Simulation summary

Compound & Case & Functional & Remark & Result \\
\hline
amorphous oxide with a metal composition of In:Ga:Zn = 3:2:1 & O atom (neighbours Zn at 1.86 Å (which has 4 O), In at 2.07 Å (5 O), In at 2.09 Å (5 O); 1.98 Å from the defect) at an O vacancy (charge +2; the missing O was bonded to 2 In, 1 Ga and 1 Zn; nearest metals In at 2.5 Å, Zn at 2.5 Å, In at 2.6 Å, Ga at 3.1 Å and Ga at 3.1 Å), 1 eV broadening, energy scale calibrated to ZnO's measured peak & r2SCAN with half a core hole & such values missed their lab check; a learned potential made the glass & O K-edge onset energy (σ = 0.25 Mb) 531.77 eV; E$_{centroid}$ (O K-edge XAS, 528–548 eV) 538.49 eV; energy position of peak 1 of 3 in the O K-edge X-ray absorption near-edge structure 534.0 eV; position of the 2nd of 3 oxygen K-edge absorption peaks 536.8 eV; O K-edge absorption peak energy (3rd of 3 peaks) 542.7 eV \\
amorphous ternary oxide containing gallium and zinc in a mole ratio of 1 to 1 & O atom (neighbours Ga at 1.87 Å (which has 4 O), Ga at 1.88 Å (4 O), Zn at 1.99 Å (4 O)), defect-free, quenched sample 6, 1 eV broadening, energy scale calibrated to ZnO's measured peak & r2SCAN with a full core hole & such values missed their lab check; a learned potential made the glass & O K-edge onset energy (σ = 0.25 Mb) 532.48 eV; E$_{centroid}$ (O K-edge XAS, 528–548 eV) 538.67 eV; energy position of peak 1 of 2 in the O K-edge X-ray absorption near-edge structure 534.6 eV; position of the 2nd of 2 oxygen K-edge absorption peaks 537.2 eV \\
amorphous oxide with a metal composition of In:Ga:Zn = 1:2:1 & O atom (neighbours Ga at 1.81 Å (which has 4 O), Zn at 1.95 Å (4 O), In at 2.19 Å (6 O)), defect-free, quenched sample 7, 1 eV broadening, energy scale calibrated to ZnO's measured peak & r2SCAN with a full core hole & such values missed their lab check; a learned potential made the glass & O K-edge onset energy (σ = 0.25 Mb) 532.14 eV; E$_{centroid}$ (O K-edge XAS, 528–548 eV) 538.35 eV; energy position of peak 1 of 3 in the O K-edge X-ray absorption near-edge structure 533.9 eV; position of the 2nd of 3 oxygen K-edge absorption peaks 537.6 eV; O K-edge absorption peak energy (3rd of 3 peaks) 545.0 eV \\
amorphous ternary oxide containing indium and zinc in a mole ratio of 1 to 5 & O atom (neighbours Zn at 2.00 Å (which has 5 O), Zn at 2.01 Å (4 O), In at 2.03 Å (4 O), Zn at 2.08 Å (4 O)), defect-free, quenched sample 6, 1 eV broadening, energy scale calibrated to ZnO's measured peak & r2SCAN with a full core hole & such values missed their lab check; a learned potential made the glass & O K-edge onset energy (σ = 0.25 Mb) 531.41 eV; E$_{centroid}$ (O K-edge XAS, 528–548 eV) 538.75 eV; energy position of peak 1 of 4 in the O K-edge X-ray absorption near-edge structure 534.3 eV; position of the 2nd of 4 oxygen K-edge absorption peaks 538.5 eV; O K-edge absorption peak energy (3rd of 4 peaks) 542.3 eV; position of the 4th of 4 absorption peaks at the O K edge 545.0 eV \\
low-density a-InGaZnO$_4$ (ρ = 5.53 g/cm³) & O atom (of a hydroxyl; neighbours Ga at 1.90 Å (which has 5 O), Zn at 2.10 Å (4 O), Zn at 2.13 Å (4 O); H at 0.993 Å; 0.99 Å from the defect) at interstitial H (charge +1; as a hydroxyl; nearest metals Ga at 2.3 Å, Zn at 2.4 Å, Zn at 2.5 Å, Zn at 2.5 Å and Ga at 2.9 Å), 1 eV broadening, energy scale calibrated to ZnO's measured peak & LAK with a full core hole on r2SCAN geometries & such values missed their lab check; a learned potential made the glass & O K-edge onset energy (σ = 0.25 Mb) 534.39 eV; E$_{centroid}$ (O K-edge XAS, 528–548 eV) 539.47 eV; position of the only O K-edge absorption peak 537.5 eV \\
amorphous ternary oxide containing indium and gallium in a mole ratio of 3 to 1 & O atom (neighbours Ga at 1.88 Å (which has 4 O), In at 2.17 Å (5 O), In at 2.19 Å (6 O), In at 2.29 Å (6 O)), defect-free, quenched sample 5, 1 eV broadening, energy scale calibrated to ZnO's measured peak & r2SCAN with a full core hole & such values missed their lab check; a learned potential made the glass & O K-edge onset energy (σ = 0.25 Mb) 532.45 eV; E$_{centroid}$ (O K-edge XAS, 528–548 eV) 538.42 eV; energy position of peak 1 of 3 in the O K-edge X-ray absorption near-edge structure 534.4 eV; position of the 2nd of 3 oxygen K-edge absorption peaks 537.8 eV; O K-edge absorption peak energy (3rd of 3 peaks) 540.5 eV \\
amorphous oxide with a metal composition of In:Ga:Zn = 4:2:3 & O atom (neighbours Ga at 1.97 Å (which has 5 O), Zn at 2.06 Å (5 O), In at 2.17 Å (6 O), In at 2.20 Å (5 O)), defect-free, quenched sample 6, 1 eV broadening, energy scale calibrated to ZnO's measured peak & r2SCAN with half a core hole & such values missed their lab check; a learned potential made the glass & O K-edge onset energy (σ = 0.25 Mb) 531.66 eV; E$_{centroid}$ (O K-edge XAS, 528–548 eV) 539.03 eV; energy position of peak 1 of 3 in the O K-edge X-ray absorption near-edge structure 534.1 eV; position of the 2nd of 3 oxygen K-edge absorption peaks 538.1 eV; O K-edge absorption peak energy (3rd of 3 peaks) 540.6 eV \\
amorphous oxide with a metal composition of In:Ga:Zn = 10:1:1 & O atom (neighbours In at 2.09 Å (which has 5 O), In at 2.13 Å (5 O), In at 2.22 Å (6 O), In at 2.60 Å (6 O)), defect-free, quenched sample 6, 1 eV broadening, energy scale calibrated to ZnO's measured peak & LAK with a full core hole on r2SCAN geometries & such values missed their lab check; a learned potential made the glass & O K-edge onset energy (σ = 0.25 Mb) 531.05 eV; E$_{centroid}$ (O K-edge XAS, 528–548 eV) 537.96 eV; energy position of peak 1 of 3 in the O K-edge X-ray absorption near-edge structure 532.2 eV; position of the 2nd of 3 oxygen K-edge absorption peaks 534.9 eV; O K-edge absorption peak energy (3rd of 3 peaks) 538.3 eV \\